La2CrCu3P4 (space group P-4m2), on the lattice of La2CrIr3P4 by GGA-PBEsol => spin polarization near the Fermi level -8.45 %, highest spin moment of any atom 2.898 Bohr magnetons
Sr2Ti2O5 (space group Pmmm), on the lattice of Ba2Ti2O5 by GGA-PBEsol (remark: doubtful) => spin polarization near the Fermi level 17.45 %
FeGe2 (space group I4/mcm) by BEEF-vdW => spin polarization near the Fermi level -7.51 %, highest spin moment of any atom 1.408 Bohr magnetons; vs experimental value: ordered moment = 1 μB (for Fe, 4.2 K, approximate)
NaLiCuF6 (space group P-31c) by OFR2 => spin polarization near the Fermi level 95.15 %, highest spin moment of any atom 0.502 Bohr magnetons
NdAuAl (space group P-62m), on the lattice of NdCuAl by v2-sregTM => spin polarization near the Fermi level 51.63 %, highest spin moment of any atom 2.906 Bohr magnetons
Yb2Eu2Bi2O (space group I4/mmm), +1.5% biaxial strain in the (001) plane by r²SCAN (remark: 4f moments left out) => spin polarization near the Fermi level 98.64 %, highest spin moment of any atom 6.568 Bohr magnetons
V2CoNiSi2 (space group P-4m2), -0.5% biaxial strain in the (001) plane by mBEEF (remark: doubtful) => spin polarization near the Fermi level 87.98 %
VCd3 (space group Pm-3m), -1.5% uniaxial strain along [110], other dimensions held by GGA-PBEsol (remark: not the ground state) => spin polarization near the Fermi level 27.18 %
CsTlRuF6 (space group F-43m) by r²SCAN => spin polarization near the Fermi level -100 %, highest spin moment of any atom 1.552 Bohr magnetons
Cs2NaTiCl6 (space group Fm-3m), at 6 GPa by SOGGA11 => spin polarization near the Fermi level 100 %, highest spin moment of any atom 0.861 Bohr magnetons
GaPdMn2N (space group P4/mmm), on the lattice of FePdMn2N by GGA-PBEsol => spin polarization near the Fermi level -25.64 %, highest spin moment of any atom 2.851 Bohr magnetons, MAE (positive for easy axis) 0.060 meV/atom, volumetric magnetocrystalline anisotropy Kmc (positive for easy axis, negative for easy plane) 0.867 MJ/m³, orbital moment of the most magnetic element 0.013 Bohr magnetons
TmNiGe (space group P63/mmc) by GGA-PBEsol => spin polarization near the Fermi level -78.36 %, highest spin moment of any atom 1.423 Bohr magnetons